First-principles data

[RPBE on r2SCAN geometries] beryllium in place of an tantalum atom in amorphous Cu₅₀Ta₅₀, sample mean, one value per site (remark: the same calculation in r2SCAN missed its lab check; a learned potential made the glass; only 2 sites gave a value; sites were chosen for an easy hop of the host's atom): activation energy of the vacancy hop relative to that of Ta itself (difference in barriers minus vacancy binding) = 0.23 eV